cubic strontium titanium oxide in #221, Zr atom occupying a Sr lattice site / DD-RSH-CAM (remark: further charges may be stable; The perfect crystal gains by a distortion that a defect or a carrier set off in another calculation, so it is probably unstable at 0 K, and these numbers are for the undistorted form) / classical energy barrier for hole capture by multiphonon emission at charge +1 1.99 eV
BaSiO3 in R-3m, interstitial Ba / r2SCAN with HSE06 band edges (remark: further charges may be stable) / classical energy barrier for hole capture by multiphonon emission at charge 0 0.46 eV